Calculated properties

Sr₂MnSbO₆ (I4/m) | r2SCAN+U | EFG Vzz (Sr): -3.21 ×10²¹ V/m² | strontium electric field gradient (EFG) asymmetry parameter: 0.00 | Sr quadrupolar coupling constant CQ (absolute value): 23.7 MHz | highest-frequency Sr NQR line: 3.94 MHz | EFG Vzz (Mn): -2.08 ×10²¹ V/m² | manganese electric field gradient (EFG) asymmetry parameter: 0.00
C9H14N2O2 (P21) | r2SCAN+rVV10 | V/N: 8.1 Å³ per atom